Simulation summary

| Compound | Space group | Case | Functional | Remark | Lattice constant a [Å] | Lattice constant b [Å] | Lattice constant c [Å] | Mean distance to the nearest neighbour [Å] | Shortest distance from Ga to another atom [Å] |
|---|---|---|---|---|---|---|---|---|---|
| GaS (gallium(II) sulfide) | No. 58 | started as Pnnm | PBEsol | doubtful | 4.599 | 9.582 | 3.637 | 2.326 | 2.326 |